First-principles data

## symmetric (221)[1-10] tilt GB (Σ = 9) in CsCl-type RuAl decorated with H interstitials, 1.25 solute atoms per nm²
r²SCAN results
remark: not checked against measurements
segregation energy from the same sort of site in bulk RuAl (negative if bound) (most stable site): -0.44 eV